{"compound": "WO3", "space_group": "P212121", "system": "Mo substituting for W, 1 in 8", "method": "hybrid DFT (HSE06)", "remark": "doubtful: the cell isn't fully relaxed", "substitution energy [eV]": 1.01}
{"compound": "anti-NiAs-type NbN", "system": "selenium at the nitrogen position, 1 of 18 replaced", "method": "DFT (r2SCAN)", "substitution energy [eV]": 5.67}